Simulation summary

formula & case & method & remark & net Bader charge of the fluorine atom in the ground state [e] & final-state Bader charge of F, including the core-hole charge [e] \\
\hline
fluorinated m-HfO$_2$($\bar{1}$11) slab with 18.3 F atoms per nm² of surface & surface F atom (bonded to Hf, and to Al of the adsorbate; 0.5 Å below the adsorbate-free surface's top heavy atom) beside intact adsorbed AlMe2(OiPr), coverage 0.76 per nm² & r2SCAN on r2SCAN+rVV10 geometries & the surface is metastable, as it has a lower form; a bond of the surface opens & -0.84 & -0.06 \\